Ni9Co2Mn (space group P4/mmm); PET-OMat-S (machine-learned potential); modulus of rigidity (Hill average): 92.26 GPa; Hill Young's modulus EH: 237.2 GPa; C11: 258.3 GPa; C12: 147.1 GPa; C13: 147.5 GPa; C33: 257.3 GPa